We ran the Wannier-Mott model (on r2SCAN's masses and permittivity) on Y₇As₃Se₆ in C2/m (remark: by the Wannier-Mott model) and found that its computed Eb of the optical-gap exciton is 0.03 eV. When RbTh₂As₃O₁₂ in C2/c is calculated with G0W0 with the Bethe-Salpeter equation (from r2SCAN), the computed Eb of the optical-gap exciton is 0.62 eV. When CsTmCdTe3 in Cmcm is calculated with the Wannier-Mott model (on r2SCAN's masses and permittivity) (remark: by the Wannier-Mott model; 4f levels left out), the computed Eb of the optical-gap exciton is 0.09 eV. When ScHo₃Li₄Te₈ in R3̄m is calculated with the Wannier-Mott model (on r2SCAN's masses and permittivity) (remark: by the Wannier-Mott model; 4f levels left out), the computed Eb of the optical-gap exciton is 0.04 eV. When α-PbO2-type tin(IV) oxide is calculated with the Wannier-Mott model (on r2SCAN's masses and permittivity) (remark: by the Wannier-Mott model), the computed Eb of the optical-gap exciton is 0.15 eV.